{"compound": "BiInO2", "system": "(10-10) slab, thickness ≈ 9 Å, indices referred to the ordered cell, Au substituted for the outermost Bi", "method": "rev-vdW-DF2", "remark": "doubtful", "D(E) averaged from about 0.2 eV below to about 0.2 eV above EF [states/eV per atom]": 0.158}
{"compound": "Sc4Zn", "space_group": "I4/mmm", "system": "(101) surface, 12.7 Å film", "method": "rev-vdW-DF2", "D(E) averaged from about 0.2 eV below to about 0.2 eV above EF [states/eV per atom]": 1.542}
{"compound": "(001)-oriented FeNb8 surface", "space_group": "Fmmm", "system": "13.6 Å thin film", "method": "r²SCAN", "D(E) averaged from about 0.2 eV below to about 0.2 eV above EF [states/eV per atom]": 1.043}
{"compound": "(010)-oriented Ga5Ge surface", "space_group": "Cmmm", "system": "6.0 Å thin film", "method": "r²SCAN", "remark": "doubtful", "D(E) averaged from about 0.2 eV below to about 0.2 eV above EF [states/eV per atom]": 0.509}
{"compound": "(110)-oriented CrW5 surface", "space_group": "C2/m", "system": "8.9 Å thin film", "method": "GGA-PBEsol", "D(E) averaged from about 0.2 eV below to about 0.2 eV above EF [states/eV per atom]": 0.812}
{"compound": "SnZn5Sc6", "system": "(010) slab, parent-cubic {110} orientation, thickness of about 7 Å, with replacement of the outermost scandium by zirconium", "method": "r²SCAN", "D(E) averaged from about 0.2 eV below to about 0.2 eV above EF [states/eV per atom]": 1.028}
{"compound": "ScZrTe", "space_group": "P4/nmm", "system": "(101) surface, 10.9 Å film", "method": "DFT-LDA", "D(E) averaged from about 0.2 eV below to about 0.2 eV above EF [states/eV per atom]": 1.232}
{"compound": "CuPt2Y", "space_group": "I4/mmm", "method": "HSE03", "D(E) averaged from about 0.2 eV below to about 0.2 eV above EF [states/eV per atom]": 0.272, "avg. Fermi velocity vF [10⁵ m/s]": 7.744}
{"compound": "(110)-oriented CoNbTi2 surface", "space_group": "P4/mmm", "system": "6.4 Å thin film", "method": "r²SCAN", "D(E) averaged from about 0.2 eV below to about 0.2 eV above EF [states/eV per atom]": 1.108}
{"compound": "(110)-oriented InZn2Mg3 surface", "space_group": "P4/mmm", "system": "9.2 Å thin film", "method": "PBEsol+D3(BJ)", "remark": "doubtful", "D(E) averaged from about 0.2 eV below to about 0.2 eV above EF [states/eV per atom]": 0.479}
{"compound": "(0001)-oriented RhRu2 surface", "space_group": "P-3m1", "system": "12.8 Å thin film", "method": "r²SCAN", "D(E) averaged from about 0.2 eV below to about 0.2 eV above EF [states/eV per atom]": 1.197}
{"compound": "TiAu2Al", "space_group": "P4/mmm", "system": "(110) surface, 4.3 Å film", "method": "GGA-PBEsol", "remark": "doubtful", "D(E) averaged from about 0.2 eV below to about 0.2 eV above EF [states/eV per atom]": 0.693, "DOS spin polarization near EF [%]": -0.23}
{"compound": "Al4Ni2PtCo", "space_group": "P4mm", "method": "GGA-PBEsol", "D(E) averaged from about 0.2 eV below to about 0.2 eV above EF [states/eV per atom]": 0.424, "DOS spin polarization near EF [%]": 12.20, "Hill shear modulus [GPa]": 66.44, "isotropic Young's modulus in the Voigt–Reuss–Hill (VRH) scheme [GPa]": 177.8, "C11 [GPa]": 215.6, "C12 [GPa]": 161.0}
{"compound": "(010)-oriented Cr2FeSe4 surface", "space_group": "C2/m", "system": "5.4 Å thin film", "method": "GGA-PBEsol", "remark": "doubtful", "D(E) averaged from about 0.2 eV below to about 0.2 eV above EF [states/eV per atom]": 0.562, "DOS spin polarization near EF [%]": -21.46, "largest local spin magnetic moment μ_spin [μ_B]": 2.409}
{"compound": "(100)-oriented Zr2Te surface", "space_group": "C2/m", "system": "7.6 Å thin film", "method": "GGA-PBEsol", "D(E) averaged from about 0.2 eV below to about 0.2 eV above EF [states/eV per atom]": 1.161}
{"compound": "(11-20)-oriented BiInAu surface", "space_group": "P63mc", "system": "4.5 Å thin film", "method": "rev-vdW-DF2", "D(E) averaged from about 0.2 eV below to about 0.2 eV above EF [states/eV per atom]": 0.719}
{"compound": "Al3AgMn2", "space_group": "P4/mmm", "method": "DFT-LDA", "D(E) averaged from about 0.2 eV below to about 0.2 eV above EF [states/eV per atom]": 0.418, "DOS spin polarization near EF [%]": -25.09, "largest local spin magnetic moment μ_spin [μ_B]": 2.595}
{"compound": "Re3Ru", "space_group": "Imm2", "system": "(100) surface, 4.1 Å film", "method": "GGA-PBEsol", "D(E) averaged from about 0.2 eV below to about 0.2 eV above EF [states/eV per atom]": 1.022}
{"compound": "W3MoCr2", "space_group": "P4/mmm", "method": "BLYP", "D(E) averaged from about 0.2 eV below to about 0.2 eV above EF [states/eV per atom]": 0.555}
{"compound": "ScZrInGa", "space_group": "P4mm", "system": "(110) surface, 4.3 Å film", "method": "r²SCAN", "remark": "doubtful", "D(E) averaged from about 0.2 eV below to about 0.2 eV above EF [states/eV per atom]": 1.272}
{"compound": "GaPdRh", "space_group": "I4mm", "method": "r²SCAN", "D(E) averaged from about 0.2 eV below to about 0.2 eV above EF [states/eV per atom]": 0.507, "avg. Fermi velocity vF [10⁵ m/s]": 5.806}
{"compound": "ScYSi", "space_group": "I4/mmm", "method": "rMS-RPBEl", "D(E) averaged from about 0.2 eV below to about 0.2 eV above EF [states/eV per atom]": 1.129}
{"compound": "(010)-oriented BaSi2 surface", "space_group": "C2/m", "system": "4.2 Å thin film", "method": "GGA-PBEsol", "D(E) averaged from about 0.2 eV below to about 0.2 eV above EF [states/eV per atom]": 0.269}
{"compound": "(11-20)-oriented PdSrP surface", "space_group": "P63/mmc", "system": "8.2 Å thin film", "method": "BLYP", "D(E) averaged from about 0.2 eV below to about 0.2 eV above EF [states/eV per atom]": 0.712}
{"compound": "ZrAuGa", "space_group": "Pnma", "system": "(110) surface, 6.9 Å film", "method": "HSEsol+SOC", "D(E) averaged from about 0.2 eV below to about 0.2 eV above EF [states/eV per atom]": 0.428}
{"compound": "CuSnBaSe3", "system": "(001) slab, ~9 Å thick, indexed on the ordered crystal's axes", "method": "DFT-LDA", "D(E) averaged from about 0.2 eV below to about 0.2 eV above EF [states/eV per atom]": 0.577}
{"compound": "CaRhSn2", "system": "(001) film, about 15 Å thick, with Pb for the outermost Sn", "method": "r²SCAN", "D(E) averaged from about 0.2 eV below to about 0.2 eV above EF [states/eV per atom]": 0.477}
{"compound": "Ag3IrY4", "space_group": "P4/mmm", "method": "GGA-PBEsol", "D(E) averaged from about 0.2 eV below to about 0.2 eV above EF [states/eV per atom]": 0.760}
{"compound": "(110)-oriented ZnAgAu2 surface", "space_group": "P4/mmm", "system": "4.2 Å thin film", "method": "WC", "remark": "doubtful", "D(E) averaged from about 0.2 eV below to about 0.2 eV above EF [states/eV per atom]": 0.230}
{"compound": "VWZr2C4", "system": "(11-20) slab, thickness ≈ 8 Å, Nb substituted for the outermost Zr", "method": "r²SCAN", "remark": "doubtful: the cells may differ in a second way, such as a distortion that only some of them made, so their differences needn't come from the stated change", "D(E) averaged from about 0.2 eV below to about 0.2 eV above EF [states/eV per atom]": 0.438}
{"compound": "NbMo", "space_group": "Pm-3m", "system": "(110) surface, 9.0 Å film", "method": "DFT-LDA", "D(E) averaged from about 0.2 eV below to about 0.2 eV above EF [states/eV per atom]": 0.886}
{"compound": "(11-20)-oriented MAX-phase GaTi2C surface", "system": "7.6 Å thin film", "method": "GGA-PBEsol", "D(E) averaged from about 0.2 eV below to about 0.2 eV above EF [states/eV per atom]": 0.811}